First-principles data

At the PBE0-D3(BJ) level, the gas-phase reaction Ga(OH)2 → Ga(OH) + OH shows a reactant Ga-O distance to the leaving group of 1.790 Å, an overall Wiberg-Mayer bond order between the leaving ligand and the rest of the complex of 0.94, a relaxed force constant of the bond that breaks of 332 N/m, a Bader fragment charge of the leaving ligand before dissociation of -0.60 e and a vertical bond dissociation energy, electronic energy only of 227 kJ mol⁻¹.

At the PBE0-D3(BJ) level, the gas-phase reaction GaCl2(acac) → GaCl2 + acac (acac: acetylacetonato) shows a reactant Ga-O distance to the leaving group of 1.886 Å, an overall Wiberg-Mayer bond order between the leaving ligand and the rest of the complex of 1.02, a Bader fragment charge of the leaving ligand before dissociation of -0.61 e and a vertical bond dissociation energy, electronic energy only of 500 kJ mol⁻¹.

According to PBE0-D3(BJ), the gas-phase reaction GaCl2(OtBu) → GaCl2 + OtBu has a reactant Ga-O distance to the leaving group of 1.748 Å, an overall Wiberg-Mayer bond order between the leaving ligand and the rest of the complex of 0.90, a relaxed force constant of the bond that breaks of 405 N/m, a Bader fragment charge of the leaving ligand before dissociation of -0.58 e and a vertical bond dissociation energy, electronic energy only of 363 kJ mol⁻¹.

According to PBE0-D3(BJ), the gas-phase reaction GaCl2(OMe) → GaCl2 + OMe has a reactant Ga-O distance to the leaving group of 1.749 Å, an overall Wiberg-Mayer bond order between the leaving ligand and the rest of the complex of 0.87, a relaxed force constant of the bond that breaks of 413 N/m, a Bader fragment charge of the leaving ligand before dissociation of -0.59 e and a vertical bond dissociation energy, electronic energy only of 356 kJ mol⁻¹.

According to PBE0-D3(BJ), the gas-phase reaction Ga(OtBu)3 → Ga(OtBu)2 + OtBu has a reactant Ga-O distance to the leaving group of 1.768 Å, an overall Wiberg-Mayer bond order between the leaving ligand and the rest of the complex of 0.86, a relaxed force constant of the bond that breaks of 371 N/m, a Bader fragment charge of the leaving ligand before dissociation of -0.62 e and a vertical bond dissociation energy, electronic energy only of 382 kJ mol⁻¹.

At the PBE0-D3(BJ) level, the gas-phase reaction GaMe3(OH2) → GaMe3 + H2O shows a reactant Ga-O distance to the leaving group of 2.276 Å, an overall Wiberg-Mayer bond order between the leaving ligand and the rest of the complex of 0.25, a relaxed force constant of the bond that breaks of 35 N/m, a Bader fragment charge of the leaving ligand before dissociation of 0.04 e and a vertical bond dissociation energy, electronic energy only of 48 kJ mol⁻¹.